DFT results

A neutral vacancy on the Cu sublattice in MgAuCu₂ (space group P4/mmm, tetragonal) (32 atoms/cell) was studied in HSE06 hybrid DFT, where its density of electronic states g(E) within roughly 0.4 eV on either side of the Fermi level equals 0.248 states/eV per atom. A neutral vacancy on the Ba sublattice in Ba₂Ag₃Al₄Sn (space group P4̄m2, tetragonal) (30 atoms/cell) was studied in OFR2, where its density of electronic states g(E) within roughly 0.4 eV on either side of the Fermi level equals 0.542 states/eV per atom. ordered Sn₀.₅Ge₂.₅C (space group Cm, monoclinic) was studied in r2SCAN meta-GGA, where its density of electronic states g(E) within roughly 0.4 eV on either side of the Fermi level equals 0.039 states/eV per atom. Within r2SCAN meta-GGA, a Sb-on-Ge substitution in Si₇C₅Ge₂ (space group Imm2, orthorhombic) (site fraction 1/4) is found to have a density of electronic states g(E) within roughly 0.4 eV on either side of the Fermi level of 0.093 states/eV per atom. A neutral Zn-on-Ag antisite in AgZn₄ (space group C2/m, monoclinic) (30 atoms/cell) was studied in SG4, where its density of electronic states g(E) within roughly 0.4 eV on either side of the Fermi level equals 0.305 states/eV per atom. A neutral Cr-on-Sb antisite in CrSb3S8 (space group R-3m) (24-atom cell) was studied in r²SCAN+rVV10, where its density of electronic states g(E) within roughly 0.4 eV on either side of the Fermi level equals 0.236 states/eV per atom, its electron spin polarization in an energy window around EF equals -10.81 %, its total spin magnetic moment of the cell equals 7.379 μ_B and its largest atomic spin magnetic moment equals 2.970 μ_B. Within r2SCAN meta-GGA, SnGe11 (space group Cm) is found to have a density of electronic states g(E) within roughly 0.4 eV on either side of the Fermi level of 0.032 states/eV per atom. Within r²SCAN+D3(BJ)-ATM, a neutral vacancy on the Pt sublattice (site 5 of 5) in ScPt₁₂Sn₃ (space group P4/mmm, tetragonal) (32 atoms/cell) is found to have a density of electronic states g(E) within roughly 0.4 eV on either side of the Fermi level of 0.415 states/eV per atom. HfZrSn (space group P31m, trigonal) was studied in DFT (PBEsol), where its density of electronic states g(E) within roughly 0.4 eV on either side of the Fermi level equals 0.603 states/eV per atom. Within HSE06 hybrid DFT, a Mg-on-Au substitution in NbAu₂ (space group P6/mmm, hexagonal) (site fraction 1/18) is found to have a density of electronic states g(E) within roughly 0.4 eV on either side of the Fermi level of 0.307 states/eV per atom. A Cu-on-Au substitution in Au₃Ag₇Zn (space group P3, trigonal) (site fraction 1/9) was studied in HSE06 hybrid DFT (remark: doubtful), where its density of electronic states g(E) within roughly 0.4 eV on either side of the Fermi level equals 0.208 states/eV per atom. Within r2SCAN meta-GGA, a Hf-on-Ni substitution in awaruite (Ni₃Fe) (site fraction 1/24) is found to have a density of electronic states g(E) within roughly 0.4 eV on either side of the Fermi level of 0.663 states/eV per atom, an electron spin polarization in an energy window around EF of -60.72 % and a largest atomic spin magnetic moment of 3.131 μ_B. Within DFT (PBEsol), Co₃Pd (space group P4/mmm, tetragonal) is found to have a density of electronic states g(E) within roughly 0.4 eV on either side of the Fermi level of 1.094 states/eV per atom, an electron spin polarization in an energy window around EF of -65.43 % and a largest atomic spin magnetic moment of 1.791 μ_B. Within r²SCAN+D3(BJ)-ATM, a N-on-O substitution in La₉Al₃O₂ (space group P3̄m1, trigonal) (site fraction 1/4) is found to have a density of electronic states g(E) within roughly 0.4 eV on either side of the Fermi level of 0.833 states/eV per atom. Within SG4, a La-on-Ba substitution in Ba₂Zn₇In (space group C222, orthorhombic) (site fraction 1/6) is found to have a density of electronic states g(E) within roughly 0.4 eV on either side of the Fermi level of 0.603 states/eV per atom. Within TASK, a Pd-on-Pt substitution (11-fold site) in HfPt₅Al (space group P4/mmm, tetragonal) (site fraction 1/20) is found to have a density of electronic states g(E) within roughly 0.4 eV on either side of the Fermi level of 0.302 states/eV per atom. Within TPSS, CaPtAs (space group P6̄m2, hexagonal) is found to have a density of electronic states g(E) within roughly 0.4 eV on either side of the Fermi level of 0.432 states/eV per atom. Within r2SCAN meta-GGA, an Au-on-Pd substitution (site 1 of 2) in Ni3Ti-type TiPd₃ (site fraction 1/36) is found to have a density of electronic states g(E) within roughly 0.4 eV on either side of the Fermi level of 0.513 states/eV per atom. Within MGGAC, a neutral vacancy on the Pt sublattice in BaPtN (space group P4₂/mmc, tetragonal) (24 atoms/cell) is found to have a density of electronic states g(E) within roughly 0.4 eV on either side of the Fermi level of 0.437 states/eV per atom. Within vdW-DF3-opt1, a W-on-Nb substitution in Hf₄NbC₅ (space group I4/m, tetragonal) (site fraction 1/4) is found to have a density of electronic states g(E) within roughly 0.4 eV on either side of the Fermi level of 0.240 states/eV per atom. Within MS0, TaHf₂S₄TeSe (space group Cm, monoclinic) is found to have a density of electronic states g(E) within roughly 0.4 eV on either side of the Fermi level of 0.450 states/eV per atom. Within DFT (PBEsol), a neutral H interstitial in Y2RuCoSi2 (space group P-4m2) (24-atom cell) is found to have a density of electronic states g(E) within roughly 0.4 eV on either side of the Fermi level of 0.561 states/eV per atom. Within r²SCAN+SOC, a neutral vacancy on the Ca sublattice in Ba₂CaAu (space group P4/mmm, tetragonal) (32 atoms/cell) is found to have a density of electronic states g(E) within roughly 0.4 eV on either side of the Fermi level of 1.004 states/eV per atom. BaMg2Au2 (space group I4/mmm) was studied in r²SCAN+rVV10, where its density of electronic states g(E) within roughly 0.4 eV on either side of the Fermi level equals 0.478 states/eV per atom. A neutral vacancy on the Te sublattice (site 2 of 6) in TiMoSeTe₃ (space group P3m1, trigonal) (36 atoms/cell) was studied in HSE06 hybrid DFT (remark: doubtful: the cell, or its vacuum, may be too small for this result), where its density of electronic states g(E) within roughly 0.4 eV on either side of the Fermi level equals 0.147 states/eV per atom. A Ca-on-Mg substitution in Mg₂AuAg (space group P4/mmm, tetragonal) (site fraction 1/16) was studied in DFT (PBEsol), where its density of electronic states g(E) within roughly 0.4 eV on either side of the Fermi level equals 0.294 states/eV per atom. Within r²SCAN+SOC, a Hf-on-Ta substitution (site 3 of 3) in ZrTa₅Al₂C₄ (space group P3̄m1, trigonal) (site fraction 1/20) is found to have a density of electronic states g(E) within roughly 0.4 eV on either side of the Fermi level of 0.259 states/eV per atom. Within DFT-LDA, a neutral Se vacancy (next to 3 Ti) in TiMo3Se2Te6 (space group P3m1) (36-atom cell) is found to have a density of electronic states g(E) within roughly 0.4 eV on either side of the Fermi level of 0.184 states/eV per atom. Within HSE06 hybrid DFT, Ag substituting for Au (site 1 of 2) in AuIn2 (space group P31m) (1 in 9) is found to have a density of electronic states g(E) within roughly 0.4 eV on either side of the Fermi level of 0.343 states/eV per atom. PtCu₅ (space group Cm, monoclinic) was studied in r²SCAN+SOC, where its density of electronic states g(E) within roughly 0.4 eV on either side of the Fermi level equals 0.373 states/eV per atom. Within MS0, a neutral Zn-on-Sc antisite in LaScZn₄ (space group F4̄3m, cubic) (24 atoms/cell) is found to have a density of electronic states g(E) within roughly 0.4 eV on either side of the Fermi level of 0.587 states/eV per atom. A Bi-on-Sb substitution in ordered MnAs₀.₅Sb₀.₅ (space group P6̄m2, hexagonal) (dopant: Bi, 16.7%) was studied in DFT (PBEsol), where its density of electronic states g(E) within roughly 0.4 eV on either side of the Fermi level equals 0.749 states/eV per atom, its electron spin polarization in an energy window around EF equals -27.68 %, its total spin magnetic moment of the cell equals 32.92 μ_B and its largest atomic spin magnetic moment equals 2.818 μ_B.